{"compound": "monoclinic SnIn2Br2I2", "space_group": "C2/m", "method": "DFT-PBEsol", "average electron effective mass [m₀]": 0.44}
{"compound": "rhombohedral intermetallic BaIrNiZn", "space_group": "R3m", "system": "Mg-on-Zn substitution, 1 in every 8 substituted", "method": "DFT-r2SCAN", "cell length a [Å]": 4.287, "unit cell dimension c [Å]": 16.57, "mean distance between the dopant and its 6 nearest neighbours [Å]": 2.590, "relative variation of the volume per atom [%]": 0.668}
{"compound": "rhombohedral indium bismuth telluride (InBiTe2)", "space_group": "R3m", "system": "(11-20)-oriented surface, t_film = 6.6 Å", "method": "DFT (LDA)", "ionization potential (IP) [eV]": 4.7}
{"compound": "AlZr3C2 MAX phase", "method": "DFT-HSE06", "electronic density of states near the Fermi level (within about 0.4 eV) [states/eV per atom]": 0.226}
{"compound": "triclinic WSe6ICl6", "space_group": "P-1", "system": "neutral missing Se atom (site 3 of 3), 28-site supercell, all Δμ = 0 relative to the elemental phases", "method": "HSE06+D3(BJ)", "remark": "doubtful: it includes the strain energy of another functional's geometry", "formation energy [eV]": 0.5}
{"compound": "D03 Fe3Si", "system": "As-on-Fe substitution (next to 4 Fe and 4 Si), 1 in every 24 substituted", "method": "DFT (LDA)", "electronic density of states near the Fermi level (within about 0.4 eV) [states/eV per atom]": 0.967, "spin polarization ratio near the Fermi energy [%]": 5.30, "net spin magnetic moment per cell [Bohr magnetons]": 36.84, "max. atomic spin moment m_s [Bohr magnetons]": 2.460}
{"compound": "monoclinic intermetallic CoNiCu3", "space_group": "Cm", "method": "r²SCAN+rVV10", "theoretical E_gap [eV]": 0.0}
{"compound": "tetragonal intermetallic LaPtAuGa2", "space_group": "P4/nmm", "system": "(110)-oriented surface, t_film = 4.4 Å", "method": "DFT-r2SCAN", "electronic density of states near the Fermi level (within about 0.2 eV) [states/eV per atom]": 0.478}
{"compound": "HfSTe", "system": "free-standing 2D crystal", "method": "DFT (LDA)", "electronic density of states near the Fermi level (within about 0.4 eV) [states/eV per atom]": 0.180}
{"compound": "GaAl2As2Sb", "space_group": "P1", "method": "DFT-r2SCAN", "cell length a [Å]": 4.129, "b-axis length [Å]": 7.151, "unit cell dimension c [Å]": 10.93}
{"compound": "monoclinic intermetallic MgCd2Sc6In3", "space_group": "C2/m", "method": "DFT (LDA)", "electronic density of states near the Fermi level (within about 0.4 eV) [states/eV per atom]": 0.815}
{"compound": "YPSe4", "system": "Si-on-P substitution in a sheet, 1 in every 6 substituted", "method": "DFT-PBEsol", "remark": "doubtful", "workfunction [eV]": 6.0}
{"compound": "La3YSc2O9", "space_group": "Cm", "system": "F substituting for O (site 3 of 9), 1 in 27", "method": "DFT-r2SCAN", "net spin magnetic moment per cell [Bohr magnetons]": 1, "max. atomic spin moment m_s [Bohr magnetons]": 0.057}
{"compound": "orthorhombic Ag2MgTeSe4", "space_group": "Imma", "system": "neutral missing Mg atom, 32-site supercell, all Δμ = 0 relative to the elemental phases", "method": "DFT-PBEsol", "formation energy [eV]": 2.9}
{"compound": "rhombohedral intermetallic Sc3RhPt3", "space_group": "R-3", "system": "Fe-on-Rh substitution (14-fold site), 1 in every 4 substituted", "method": "r²SCAN+rVV10", "energy of substitution [eV]": 1.1}
{"compound": "monoclinic Ga3AlSi2O10", "space_group": "Cm", "method": "DFT-r2SCAN", "average electronic part of the relative permittivity": 3.321, "n_∞ (orientational average)": 1.822}
{"compound": "monoclinic yttrium zirconium oxide (Y2ZrO5)", "space_group": "C2/c", "system": "neutral Zr antisite on the Y site, 32-site supercell, all Δμ = 0 relative to the elemental phases", "method": "DFT-PBEsol", "formation energy [eV]": 2.0}
{"compound": "cubic cadmium oxide (CdO)", "space_group": "Fm-3m", "system": "As-on-O substitution, dopant: As, 6.25%", "method": "DFT-r2SCAN", "cell length a [Å]": 4.775, "mean distance between the dopant and its 6 nearest neighbours [Å]": 2.564, "relative variation of the volume per atom [%]": 4.462}
{"compound": "tetragonal magnesium cadmium zinc telluride (Mg2Cd2ZnTe5)", "space_group": "I-4m2", "method": "DFT-PBEsol", "theoretical widest band gap in the vicinity of the Fermi level [eV]": 1.264, "theoretical occupied-unoccupied gap [eV]": 1.264}
{"compound": "intermetallic AuIn8Bi2", "system": "(100) thin film, thickness: approx. 8 Å, indexing: ordered cell, substitution: Ag for outermost In", "method": "v2-sregTM", "workfunction [eV]": 4.1}
{"compound": "K2NaInI4", "space_group": "P2/m", "system": "neutral K vacancy (site 1 of 2), 32-atom cell", "method": "DFT-r2SCAN", "net spin magnetic moment per cell [Bohr magnetons]": 1, "max. atomic spin moment m_s [Bohr magnetons]": 0.352}
{"compound": "Rh3S8", "space_group": "R-3", "system": "Br substituting for S (4-fold site), 1 in 24", "method": "optB88-vdW", "energy of substitution [eV]": 1.3}
{"compound": "monoclinic Nb2AsP", "space_group": "Pc", "system": "Ti-on-Nb substitution (next to 1 As and 5 P), 1 in every 16 substituted", "method": "PET-OMat-S (machine-learned potential)", "energy of substitution [eV]": -0.2}
{"compound": "Mg4Rh5Zn", "space_group": "P4/mmm", "system": "neutral Zn vacancy, 40-atom cell, from the pure elements", "method": "MACE-MPA-0 (machine-learned potential)", "formation energy [eV]": 2.8}
{"compound": "tetragonal intermetallic Mn5Fe2Ni3", "space_group": "P4/mmm", "system": "(110)-oriented surface, t_film = 8.0 Å", "method": "DFT-r2SCAN", "electronic density of states near the Fermi level (within about 0.2 eV) [states/eV per atom]": 0.387, "spin polarization ratio near the Fermi energy [%]": -18.48, "max. atomic spin moment m_s [Bohr magnetons]": 3.888}
{"compound": "rhombohedral intermetallic FeCo2Ni", "space_group": "R3m", "system": "(11-20)-oriented surface, t_film = 3.7 Å", "method": "DFT-HSE06", "theoretical E_gap [eV]": 0.0}
{"compound": "hexagonal Rh6MgSiAs3", "space_group": "P-6m2", "system": "Cd-on-Mg substitution, dopant: Cd, 25%", "method": "AM05", "electronic density of states near the Fermi level (within about 0.4 eV) [states/eV per atom]": 0.467}
{"compound": "orthorhombic ZnCd3SSe3", "space_group": "Amm2", "system": "Cu-on-Zn substitution, 1 in every 4 substituted", "method": "SevenNet-0 (machine-learned potential)", "energy of substitution [eV]": 1.3}
{"compound": "tetragonal intermetallic Zr2TiGa2", "space_group": "P4/mbm", "method": "DFT-HSE06", "electronic density of states near the Fermi level (within about 0.2 eV) [states/eV per atom]": 0.342, "spin polarization ratio near the Fermi energy [%]": 21.27, "max. atomic spin moment m_s [Bohr magnetons]": 1.340}
{"compound": "intermetallic Zn2InAl2", "system": "(100) thin film, thickness: approx. 10 Å, indexing: ordered cell, substitution: Tl for outermost In", "method": "DFT-PBEsol", "mean nearest-neighbour distance [Å]": 2.618, "z_max − z_min of the atomic positions [Å]": 8.175, "minimum distance d_min from a substitution site to any atom in the rest of the slab [Å]": 3.171}
{"compound": "orthorhombic intermetallic LaYPd2In4", "space_group": "Amm2", "method": "DFT-PBEsol", "electronic density of states near the Fermi level (within about 0.2 eV) [states/eV per atom]": 0.603, "G_Hill [GPa]": 34.42, "Young's modulus E in the Hill approximation [GPa]": 91.32, "ν (Hill average)": 0.326, "longitudinal acoustic velocity (polycrystalline average) [km s⁻¹]": 3.987, "transverse elastic wave velocity in the polycrystal [km s⁻¹]": 2.025}
{"compound": "triclinic intermetallic LaNiCu2", "space_group": "P-1", "system": "(001)-oriented surface, t_film = 6.0 Å", "method": "MACE-MPA-0 (machine-learned potential)", "surface energy [J m-2]": 0.8}